Np₂BaF₁₁ in Ima2, orthorhombic | r²SCAN+U | total spin moment M_spin with spin–orbit coupling (SOC): 4.75 μB per formula unit
Na2Li2B2O5 in Cmcm | DFT-r2SCAN | magnitude of e²qQ/h at the B site: 2.56 MHz | B NQR frequency ν_NQR (highest line): 1.32 MHz
C₁₄H₁₀N₄O₆S in P-1, triclinic | r²SCAN + SOC | spin-splitting energy ΔE (VB): 0.00 meV | linear spin-splitting coefficient for holes: 0.00 eV Å | conduction-band spin splitting: 0.00 meV | conduction-band spin-splitting constant α: 0.00 eV Å
La₆N₅ in C2/m, monoclinic | DFT-r2SCAN | elastic stiffness constant C11: 161 GPa | elastic stiffness constant C12: 52.0 GPa | elastic stiffness constant C13: 56.2 GPa | elastic stiffness constant C22: 167 GPa | elastic stiffness constant C23: 55.3 GPa | elastic stiffness constant C33: 170 GPa
AuAs₂ in Pnnm, orthorhombic | DFT-r2SCAN | distance between nearest arsenic atoms: 2.45 Å | shortest Au–As distance: 2.59 Å
Fe₅MoV₆ in Immm, orthorhombic | DFT-r2SCAN | modulus of rigidity (G): 92.8 GPa | Young's modulus: 221 GPa | Poisson's ratio (μ): 0.19 | mass density: 7.26 g/cm3 | bulk modulus: 120 GPa | universal elastic anisotropy index: 0.01
La₄CaTe₅ in I4/mmm, tetragonal | r²SCAN+rVV10 | modulus of rigidity (G): 25.5 GPa | Young's modulus: 66.5 GPa | Poisson's ratio (μ): 0.30 | mass density: 6.13 g/cm3 | bulk modulus: 56.6 GPa | universal elastic anisotropy index: 3.9
PdHgCuO₄ in Imma, orthorhombic | DFT-r2SCAN | magnitude of the spin contribution to the copper magnetic moment in the presence of SOC: 0.62 μ_B
TlSc₃C in Pm-3m, cubic | DFT-r2SCAN | ε_2^inter(0.5 eV): 21 | ε_2^inter(0.75 eV): 17 | ε_2^inter(1 eV): 14 | ε_2^inter(1.25 eV): 13 | ε_2^inter(1.5 eV): 13 | ε_2^inter(2 eV): 20
Ag₅Ca₆Sb in Immm, orthorhombic, 121Sb nuclear gamma resonance (NGR) spectrum | DFT-r2SCAN | Sb isomer shift relative to InSb: 0.96 mm/s | quadrupolar coupling constant at the Sb nucleus: 0.62 mm/s | principal EFG component V_zz at the Sb site: -1.42 ×10²¹ V/m² | EFG asymmetry parameter η at the Sb site: 0.89
PdCuP₂O₇ in C2/c, monoclinic | r²SCAN+U | occupation n_2p per O atom: 5.0 | O 2p-band center vs. VBM (occupied states): -4.35 eV
BaPuBr6 in R-3 | r²SCAN+U | magnetic moment on the plutonium atom: 4.04 μ_B | magnetic moment on the bromine atom: -0.04 μ_B